{"formula": "NiCo3Se4", "sg": "#215", "xc": "DFT (r2SCAN)", "mean Bader effective charge QB of Ni [e]": 0.28, "mean Bader effective charge QB of Co [e]": 0.68, "mean Bader effective charge QB of Se [e]": -0.58}
{"formula": "CsCdPdF5", "sg": "#74", "xc": "DFT (r2SCAN)", "E above hull [meV per atom]": 20, "cohesive energy [eV/atom]": 3.54, "density ρ [g/cc]": 5.19}
{"formula": "Sr3SnCl8", "sg": "#139", "xc": "r2SCAN with spin–orbit coupling", "spin splitting ΔEVB [meV]": 0.00, "k-linear spin-splitting coefficient of the valence band [eV Å]": 0.00, "conduction-electron spin splitting [meV]": 0.00, "conduction-band spin-splitting coefficient α [eV Å]": 0.00}
{"formula": "K3MoF6", "sg": "#225", "xc": "r2SCAN+U", "mean Bader effective charge QB of K [e]": 0.91, "mean Bader effective charge QB of Mo [e]": 2.14, "mean Bader effective charge QB of F [e]": -0.81}
{"formula": "Sn2BiAs", "sg": "#166", "xc": "r2SCAN+rVV10", "Re(ε) at 633 nm": -36, "optical dielectric constant (imaginary part, 633 nm)": 21}
{"formula": "BaCa2Mg", "sg": "#99", "xc": "DFT (r2SCAN)", "CIELAB lightness L*": 80, "a* (CIELAB colour)": 7, "yellowness (b*)": 3, "chroma C*": 8}
{"formula": "Ta5Rh4Pd", "sg": "#123", "xc": "DFT (r2SCAN)", "N(EF) including spin-orbit coupling [per eV per atom]": 0.73}
{"formula": "Tl2Cu2PuTe4", "sg": "#12", "xc": "r2SCAN+rVV10", "calculated Eg (with SOC) [eV]": 0.00}
{"formula": "Ba2AmSbO6", "sg": "#148", "xc": "DFT (r2SCAN)", "electron effective mass mn* (density of states) [m_0]": 2.2, "NC (300 K) [per cm³]": 8e+19, "energy difference from the first conduction band to the next with the same spin [eV]": 2.69, "energy of the opposite-spin conduction band minimum above the CBM [eV]": 1.86, "hole eff. mass [m_0]": 3.2, "hole DOS mass mdh [m_0]": 4.9}
{"formula": "LaRuPtGa2", "sg": "P4/nmm", "xc": "DFT (r2SCAN)", "N(EF) including spin-orbit coupling [per eV per atom]": 0.63}
{"formula": "Ba2Pd4SnGe3", "sg": "#115", "xc": "DFT (r2SCAN)", "optical reflectivity R at 450 nm [%]": 36, "optical reflectivity R at 550 nm [%]": 64, "optical reflectivity R at 633 nm [%]": 68, "optical reflectivity R at 650 nm [%]": 68}
{"formula": "Y3Cu4Sn4", "sg": "#71", "xc": "DFT (r2SCAN)", "Im ε_inter at ħω = 0.5 eV": 32, "Im ε_inter at ħω = 0.75 eV": 22, "Im ε_inter at ħω = 1 eV": 18, "Im ε_inter at ħω = 1.25 eV": 17, "Im ε_inter at ħω = 1.5 eV": 23, "Im ε_inter at ħω = 2 eV": 17}
{"formula": "C11H16N2O5S", "sg": "#2", "xc": "r2SCAN+rVV10", "formation enthalpy [eV/atom]": -0.28}
{"formula": "Na6SeO6", "sg": "#148", "xc": "DFT (r2SCAN)", "E above hull [meV per atom]": 40, "cohesive energy [eV/atom]": 3.42, "density ρ [g/cc]": 3.24}
{"formula": "Ba2CaPt4In3", "sg": "#115", "xc": "DFT (r2SCAN)", "minimum platinum–indium bond distance d_min [Å]": 2.70, "minimum calcium–platinum bond distance d_min [Å]": 2.86, "minimum barium–platinum bond distance d_min [Å]": 3.50}
{"formula": "Ni2PtZn", "sg": "#139", "xc": "DFT (r2SCAN)", "μ0M [T]": 0.32, "P(EF) [%]": -62}
{"formula": "Ca3Cu2O4Br2", "sg": "#139", "xc": "r2SCAN+rVV10", "in-plane (ab) electron effective mass [m_0]": 0.73}
{"formula": "FePa(PO4)2", "sg": "#2", "xc": "r2SCAN+U", "maximum spin moment within an atomic sphere [μ_B]": 3.51}
{"formula": "SrCaAu2Sb2", "sg": "#164", "xc": "r2SCAN+rVV10", "optical reflectivity R at 450 nm [%]": 50, "optical reflectivity R at 550 nm [%]": 52, "optical reflectivity R at 633 nm [%]": 50, "optical reflectivity R at 650 nm [%]": 50}
{"formula": "Ba2MgAu4Sb3", "sg": "#115", "xc": "r2SCAN+rVV10", "V/N [Å³ per atom]": 25.6}
{"formula": "Hf3Ir2Zn", "sg": "#123", "xc": "DFT (r2SCAN)", "Im ε_inter at ħω = 0.5 eV": 37, "Im ε_inter at ħω = 0.75 eV": 35, "Im ε_inter at ħω = 1 eV": 33, "Im ε_inter at ħω = 1.25 eV": 26, "Im ε_inter at ħω = 1.5 eV": 29, "Im ε_inter at ħω = 2 eV": 19}
{"formula": "La2Ag3InAl4", "sg": "#115", "xc": "DFT (r2SCAN)", "remark": "metallic, and in good metals electrons carry most of the heat", "B/G": 1.89, "compressional wave velocity [km s⁻¹]": 4.65, "transverse sound velocity [km s⁻¹]": 2.59, "average sound velocity [km s⁻¹]": 2.88, "Debye temperature (ΘD) [K]": 307, "minimum phonon thermal conductivity [W/(m K)]": 0.70}
{"formula": "struvite-type TlMgPO4·6H2O", "xc": "r2SCAN+rVV10", "hole effective mass along [001] [m_0]": 8.3, "hole effective mass along the a axis [m_0]": 11, "hole eff. mass (b direction) [m_0]": 42}
{"formula": "Ca6ZrSe8", "sg": "Fm-3m", "xc": "r2SCAN+rVV10", "band gap pressure coefficient [meV/GPa]": -45.2, "calculated volume deformation potential of the band gap aV [eV]": 2.16, "calculated V(∂Eg^dir/∂V) [eV]": 2.16, "bulk modulus [GPa]": 47.7}
{"formula": "CdS", "sg": "#160", "xc": "r2SCAN+rVV10", "elastic stiffness constant C11 [GPa]": 85.7, "elastic stiffness constant C12 [GPa]": 55.2, "elastic stiffness constant C13 [GPa]": 47.6, "elastic stiffness constant C33 [GPa]": 94.6, "elastic stiffness constant C44 [GPa]": 13.8, "elastic stiffness constant C14 [GPa]": 1.5}
{"formula": "GdCuO2", "sg": "#194", "xc": "DFT (r2SCAN)", "effective mass of electrons [m_0]": 1.10}
{"formula": "CaAu7Zn5", "sg": "#44", "xc": "DFT (r2SCAN)", "Im ε_inter at ħω = 0.5 eV": 110, "Im ε_inter at ħω = 0.75 eV": 69, "Im ε_inter at ħω = 1 eV": 59, "Im ε_inter at ħω = 1.25 eV": 39, "Im ε_inter at ħω = 1.5 eV": 28, "Im ε_inter at ħω = 2 eV": 16}
{"formula": "CuGaZrTe3", "sg": "P21/m", "xc": "r2SCAN+rVV10", "B/G": 1.81, "compressional wave velocity [km s⁻¹]": 3.14, "transverse sound velocity [km s⁻¹]": 1.77, "average sound velocity [km s⁻¹]": 1.97, "Debye temperature (ΘD) [K]": 196, "minimum phonon thermal conductivity [W/(m K)]": 0.42}
{"formula": "Ca2GaSbO6", "sg": "#14", "xc": "r2SCAN shifted to the HSE06 gap", "RI at 589 nm (24° from the c axis)": 1.95, "refractive index nb at 589 nm": 1.95, "refractive index at 589 nm for light polarized at 11° to a": 1.96}
{"formula": "CaIn2Ge", "sg": "#123", "xc": "DFT (r2SCAN)", "Ca 3d PDOS at EF (states/eV/Ca atom)": 0.34, "In 5s PDOS at EF (states/eV/In atom)": 0.099, "In 5p PDOS at EF (states/eV/In atom)": 0.29, "Ge 4s PDOS at EF (states/eV/Ge atom)": 0.064, "Ge 4p PDOS at EF (states/eV/Ge atom)": 0.43}
{"formula": "SrTaNbIr2", "sg": "I-4m2", "xc": "DFT (r2SCAN)", "average imaginary part of the interband relative permittivity (800–2500 nm)": 27}
{"formula": "Hf4C2Te", "sg": "#166", "xc": "DFT (r2SCAN)", "bulk resistivity times mean free path along the axis where the product is largest [×10⁻¹⁶ Ω m²]": 33.9}